Computed values

With ωB97X, we obtain for rhombohedral KNbO3 (R3m) a calculated bandgap of 9.25 eV.